Computed values

Task: estimate the r2SCAN result for KCd(CO3)F [P-6c2].
Answer: n(K 3p) per atom summed over filled states 6.0, occupied K 3p band centre relative to the VBM -11.38 eV, n(Cd 4d) per atom summed over filled states 10, occupied Cd 4d band centre relative to the VBM -6.10 eV, n(C 2p) per atom summed over filled states 1.4 and occupied C 2p band centre relative to the VBM -5.62 eV

Task: estimate the r2SCAN+rVV10 result for Ce1 Cl4 H2 Y1 [P6̄m2, No. 187].
Answer: ⟨V_Bader⟩(Ce) 18.1 Å³, ⟨V_Bader⟩(Y) 13.8 Å³, ⟨V_Bader⟩(H) 7.5 Å³ and ⟨V_Bader⟩(Cl) 29.6 Å³

Q: What does r2SCAN give for Zr8RhPd3 [P4/mmm]?
A: The real permittivity ε′ at 633 nm is -5.0 and the optical dielectric constant (imaginary part, 633 nm) is 28.

Task: estimate the r2SCAN+rVV10 result for Cs3GaSe3 [P21/c].
Answer: shortest Ga–Se distance 2.38 Å and shortest Cs–Se distance 3.44 Å